Calculated properties

A neutral Si monovacancy (VSi) in Mo2SiGe3 (Cm, no. 8) (pure-element reservoirs, 36-atom supercell) was studied in HSE06 (remark: doubtful: it includes the strain energy of another functional's geometry), where its ΔEf equals 3.06 eV.
Within rev-vdW-DF2, In5S7 (110) (C2/m, no. 12) (10.8 Å thick film) is found to have a work function of 5.52 eV.
LaRh2Si2N (100) (I4/mmm, no. 139) (6.0 Å thick film) was studied in r²SCAN, where its density of states within about 0.2 eV of the Fermi energy equals 0.558 states/eV per atom.
Hf4InSn (P4/mcc, no. 124) was studied in SOGGA11, where its density of states within about 0.4 eV of the Fermi energy equals 0.736 states/eV per atom.